Computed values

HSE06 predicts that the (100) surface of Pt-Ag-Cu compound PtAgCu₂ [I4/mmm] (6.0 Å film) (remark: doubtful) has an average DOS within approximately ±0.2 eV of the Fermi level of 0.194 states/eV per atom.

rev-vdW-DF2 predicts that a neutral Nb vacancy (site 1 of 2) in Hf2Nb2TiC5 [R3m] (40-atom cell, from the pure elements) (remark: doubtful: it includes the strain energy of another functional's geometry) has a defect formation enthalpy ΔH_f of 7.39 eV.

PET-OMAD-S (machine-learned potential) predicts that the Ba-Mg-Bi compound BaMg₂Bi₂ [I4/mmm] (remark: without LO-TO splitting) has a highest-frequency Γ mode without LO–TO splitting of 241 cm^-1.

PET-OMat-S (machine-learned potential) predicts that a neutral C interstitial in MgAg8Sn2 [P-1] (33-atom cell, from the pure elements) has a defect formation enthalpy ΔH_f of 3.44 eV.

PBEsol+D3(BJ) gives the (001) surface of aluminum phosphide (AlP) [P4₂/mnm] (11.7 Å film) (remark: doubtful: it includes the strain energy of another functional's geometry) a surface energy γ of 1.18 J m-2.

PBEsol gives the (101̄0) surface of Co-Au-Sn compound CoAuSn₄ [R3̄m] (7.7 Å film) a workfunction of 4.41 eV.

r²SCAN+SOC predicts that neutral Va_{In} (next to 4 In and 8 Sc) in Sc-In compound Sc₂In₃ [P4/m] (30-atom cell) has an average DOS within approximately ±0.4 eV of the Fermi level of 0.699 states/eV per atom.

r2SCAN gives ordered LaPd₂Zn₀.₅Hg₁.₅ [C222] a formation energy from the elements of -0.57 eV/atom.

PBEsol gives palladium telluride (Pd₄Te) [P4̄2₁c] an average DOS within approximately ±0.2 eV of the Fermi level of 0.402 states/eV per atom.

EAM (force field) predicts that the Pt-Ni-Cu-Al compound Pt₂NiCuAl₆ [P3m1] has a min. optical phonon freq. at Γ (imag. as negative) of 37.15 cm^-1.

HSE06 predicts that the Ca-Ru-Sn compound CaRu₄Sn₆ [I4̄2m] has an average DOS within approximately ±0.4 eV of the Fermi level of 0.434 states/eV per atom.

EAM (force field) predicts that the Co-Ag-Cu compound CoAg₂Cu [R3m] has a V/N of 14.6 Å^3/atom.